[PBEsol] Ge2SiN4 (I-42d), -3.6% biaxial strain in the (001) plane: lattice strain perpendicular to the (001) planes = 4.249 %
[LDA] InAlO3 (R3c, rhombohedral) (remark: doubtful: it includes the strain energy of another functional's geometry): heat of formation = -2.58 eV/atom